| compound | symmetry | system | theory | remark | result |
|---|---|---|---|---|---|
| RuTi | Pm$\bar{3}$m, no. 221 | Ag diffusing by the vacancy mechanism, substituting for Ti, as a complex with a vacant Ti site | r²SCAN | - | Q$_{Bader}$(Ag), lowest-energy state -0.37 e; magnetic moment of Ag in the lowest-energy state 0 Bohr magnetons; defect-induced volume change upon relaxation, lowest-energy state -4.3 Å3; shortest Ag–Ru interatomic distance in the most stable configuration 2.75 Å; shortest Ag–Ti interatomic distance in the most stable configuration 2.97 Å |
| inverse spinel zinc orthostannate | P4$_1$22, no. 91 | Au in an interstitial position | r²SCAN with HSE06 band edges | a lower state may be missing; the guest may have taken a host atom's site; spin-orbit coupling matters here, and is left out; less sure for a partly filled d or f shell; a charge may not be stable; an unsure finite-size correction; the carriers may be the host's own; the host's gap may be too narrow | (+4/+5) charge transition level above the VBM 0.27 eV; (+4/+5) charge transition level below the CBM 3.00 eV |
| Si_Ni substitutional defect at the Σ7 (321)[$\bar{1}$11] symmetric tilt GB in NiAl (CsCl type) | - | Ni substitutional site, 2.1 Å off the boundary plane, 1 solute/0.92 nm² | r²SCAN | not checked against measurements | segregation energy E$_{seg}$ (zero: solute substituting in bulk NiAl, negative: bound) -0.83 eV |
| gaseous TiCl2I2 | - | - | ωB97X-D3(BJ) | - | dipole moment 0.63 D |